| compound | space group | method | largest magnetic moment from the spin density integrated over an atomic sphere [Bohr magnetons] | observed |
|---|---|---|---|---|
| triclinic Pb₂V₃O₉ | No. 1 | r2SCAN+U | 0.72 | - |
| cubic Fe₂As | No. 216 | r²SCAN | 2.81 | Fe2As (P4/nmm): ordered moment = 1.28 μB (for Fe, 290 K, Fe I site) |